Formula & Space group & Case & Method & Specific surface energy [J m⁻²] \\
\hline
tetragonal CuRbTe2 & #129 & (110) face & r2SCAN+rVV10 & 0.40 \\